Computed values

With MACE-MPA-0 (machine-learned potential), we obtain for Sc4PdPt3Sb4 in P-43m an E_form of -1.14 eV/atom.

Calculations on an isolated sheet of α-GeSe (1 layer) with PET-OMat-S (machine-learned potential) (remark: doubtful: it includes the strain energy of another functional's geometry) yield an E_form of -0.20 eV/atom.

With MS2, we obtain for AlIn2GaAs4 in P-42m (remark: doubtful: it includes the strain energy of another functional's geometry) an E_form of -0.34 eV/atom.

Calculations on LaYO3 in P3m1 with PW91 (remark: doubtful: it includes the strain energy of another functional's geometry) yield an E_form of -3.57 eV/atom.

With GGA-PBE, we obtain for LuYB8 in Pmc21 (remark: doubtful: it includes the strain energy of another functional's geometry) an E_form of -0.59 eV/atom.

Calculations on Ga2Al2SbAs3 in R3m with PET-OMat-S (machine-learned potential) yield an E_form of -0.33 eV/atom.

Calculations on PbSnCl4 in Pmn21 with PET-OMat-S (machine-learned potential) yield an E_form of -1.27 eV/atom.

Calculations on AgAuHgSiTe4 in I-4 with r²SCAN yield an E_form of -0.10 eV/atom.